Computed values

The (100) surface of K2S3 [Cmc21] (14.7 Å film) was studied in PBE, where its mean distance to the nearest neighbour equals 2.527 Å, its distance between the film's outermost nuclei equals 14.15 Å and its shortest distance between two atoms equals 2.083 Å.